When Mg2Pb2S5Sn (R3m, #160) (+2.4% uniaxial strain along [0001], other dimensions held) is calculated with MACE-MPA-0 (machine-learned potential), the lowest ω_opt(Γ) (< 0 if imaginary) is 26.91 cm^-1.

We ran LDA on MoIr5Al4 (P4/mmm) (remark: doubtful: it includes the strain energy of another functional's geometry) and found that its formation enthalpy is -0.78 eV per atom.